According to PBEsol, the (001) surface of SnSr2 (Pnma) (10.0 Å thick layer) has a surface energy γ of 0.58 J m-2.

At the PBEsol level, the (100) surface of AuRh2Hf2 (P4/mbm) (11.0 Å thick layer) shows a surface energy γ of 1.96 J m-2.

According to r²SCAN+rVV10, the (001) surface of Ni4Pt3Co2 (C2/m) (11.1 Å thick layer) (remark: doubtful: it includes the strain energy of another functional's geometry) has a surface energy γ of 2.67 J m-2.

At the HSE06 level, the (11-20) surface of In4AlN3P2 (R3m) (3.7 Å film) (remark: doubtful: it includes the strain energy of another functional's geometry) shows a surface energy γ of 0.33 J m-2.

At the SevenNet-l3i5 (machine-learned potential) level, the (11-20) surface of Ag3Mg4Ge (R-3m) (4.7 Å thick layer) shows a surface energy γ of 0.60 J m-2.

At the HSE06 level, the (10-10) surface of MoBiF6 (R-3) (4.9 Å film) (remark: doubtful: it includes the strain energy of another functional's geometry) shows a surface energy γ of 0.27 J m-2.

At the HISS level, the (100) surface of SnPt5 (C2/m) (4.2 Å thick layer) (remark: doubtful: it includes the strain energy of another functional's geometry) shows a surface energy γ of 2.03 J m-2.

At the HSE06 level, the (11-20) surface of NiCo2Ru (R3m) (7.6 Å thick layer) (remark: doubtful: it includes the strain energy of another functional's geometry) shows a surface energy γ of 1.98 J m-2.

According to EAM (force field), the (0001) surface of Ni3PtCo2 (R-3m) (6.2 Å thick layer) has a surface energy γ of 2.31 J m-2.

According to HSE12, the (11-20) surface of RuNbGe (P-6m2) (8.5 Å thick layer) (remark: doubtful: it includes the strain energy of another functional's geometry) has a surface energy γ of 2.64 J m-2.

According to PET-MAD-S 1.6 (machine-learned potential), the (010) surface of Sc2Ge2Te5 (Cm) (5.8 Å film) has a surface energy γ of 0.18 J m-2.

According to LDA, the (110) surface of YMg2Sr (P4/mmm) (11.1 Å thick layer) (remark: doubtful: it includes the strain energy of another functional's geometry) has a surface energy γ of 0.73 J m-2.

According to PET-OMat-S (machine-learned potential), the (311) surface of Tl3Ca (Pm-3m) (7.2 Å thick layer) has a surface energy γ of 0.45 J m-2.

At the LDA level, the (001) surface of InPd (P2_13) (7.8 Å thick layer) (remark: doubtful: it includes the strain energy of another functional's geometry) shows a surface energy γ of 1.24 J m-2.

According to HSEsol, the (11-20) surface of Sc2C (P-3m1) (6.6 Å thick layer) (remark: doubtful: it includes the strain energy of another functional's geometry) has a surface energy γ of 1.71 J m-2.

According to PET-MAD-S 1.6 (machine-learned potential), the (10-10) surface of Li2TeF6 (P-31m) (13.1 Å thick layer) has a surface energy γ of 0.35 J m-2.

According to PBEsol, the (10-10) surface of PbPdYb (P-62m) (6.8 Å thick layer) has a surface energy γ of 1.06 J m-2.

At the PBEsol level, the (101) surface of Tl2SeBr6 (I4/m) (11.8 Å thick layer) shows a surface energy γ of 0.05 J m-2.

At the HSE12 level, the (10-10) surface of Au2Cu3InSn6 (P-3m1) (3.7 Å film) (remark: doubtful: it includes the strain energy of another functional's geometry) shows a surface energy γ of 0.52 J m-2.

According to LDA, the (100) surface of GaInSSe (Pmn2_1) (5.8 Å thick layer) has a surface energy γ of 0.72 J m-2.

At the PBEsol level, the (110) surface of Ga2SiSe (I-42d) (6.0 Å thick layer) shows a surface energy γ of 0.74 J m-2.

At the HSE06 level, the (101) surface of Y3Ge2 (P4/mbm) (3.7 Å film) (remark: doubtful: it includes the strain energy of another functional's geometry) shows a surface energy γ of 1.43 J m-2.

At the mBEEF level, the (100) surface of RhNbAs2 (Pnma) (8.5 Å thick layer) (remark: doubtful: it includes the strain energy of another functional's geometry) shows a surface energy γ of 1.59 J m-2.

At the rSCAN level, the (110) surface of BiCaS2Br (C2/m) (7.7 Å thick layer) (remark: doubtful: it includes the strain energy of another functional's geometry) shows a surface energy γ of 0.40 J m-2.

At the HSE06 level, the (11-20) surface of Pd3Pt (P-6m2) (4.1 Å thick layer) (remark: doubtful: it includes the strain energy of another functional's geometry) shows a surface energy γ of 1.67 J m-2.

At the BEEF-vdW level, the (100) surface of Co3Ta (I4/mmm) (7.2 Å thick layer) (remark: doubtful: it includes the strain energy of another functional's geometry) shows a surface energy γ of 2.84 J m-2.

At the SevenNet-0 (machine-learned potential) level, the (100) surface of zircon-type VHoO4 (7.1 Å thick layer) shows a surface energy γ of 0.51 J m-2.

At the HSE06 level, the (10-11) surface of Ca6Sn2O (P-3m1) (12.3 Å film) (remark: doubtful: it includes the strain energy of another functional's geometry) shows a surface energy γ of 0.78 J m-2.

At the r2SCAN level, the (100) surface of SrCo2Ga5 (Immm) (7.9 Å film) shows a surface energy γ of 1.26 J m-2.

According to r2SCAN, the (10-10) surface of Rh3Y2Mg (P-3m1) (12.1 Å thick layer) has a surface energy γ of 1.62 J m-2.

According to r²SCAN+D3(BJ), the (110) surface of Ru5V4Zr (P4/mmm) (6.3 Å thick layer) has a surface energy γ of 2.99 J m-2.

According to LDA, the (110) surface of AlGaGe (F-43m) (4.4 Å thick layer) (remark: doubtful: it includes the strain energy of another functional's geometry) has a surface energy γ of 0.87 J m-2.